Simulation summary

DFT-HSE06 predicts that W_{Hf}–Mg_{Hf} in HfZrO4 (HZO) (space group Pc, monoclinic) (polar orthorhombic phase, Hf and Zr in alternate (001) planes, charge -1, spin 1/2, about C1 symmetry, nucleus: Zr with 7 O at 2.02 to 2.26 Å, 3.44 Å from the atom with the most spin) (remark: not checked against measurements; the sign means little, as η is near 1) has an e²qQ/h (⁹¹Zr) of -21.6 MHz and a quadrupolar asymmetry parameter ηQ of 0.96. r2SCAN on HSE06 geometries predicts that Cl on O's site next to interstitial F in monoclinic ZrO2 (space group P21/c) (charge +1, spin 1/2, on the O site with 3 Zr at a mean 2.09 Å, about C1 symmetry, nucleus: Zr with 7 O at 2.06 to 2.26 Å, 2.26 Å from the atom with the most spin) (remark: this charge is never the stable one) has an e²qQ/h (⁹¹Zr) of -19.0 MHz and a net spin within the atom's Voronoi cell of -0.006 electrons.